formula & space group & method & enthalpy of formation [eV atom⁻¹] \\
\hline
orthorhombic Ag2 Cs2 Hf1 Se4 & C222 & r2SCAN & -1.17 \\